First-principles data

Task: estimate the DD-PBE0 result for an interstitially incorporated O2 molecule in underdense amorphous InGaZnO4 (density 4.75 g cm⁻³) (void-adjacent site where it sits as triplet O2 in charge state 0, neither O bonded to a metal) (remark: a learned potential made the glass; not checked against measurements, and a related check on crystals missed; one site in one model).
Answer: (0/2-) level's depth below the conduction band minimum 0.52 eV, (0/1-) level's depth below the conduction band minimum 0.63 eV and (1-/2-) level's depth below the conduction band minimum 0.41 eV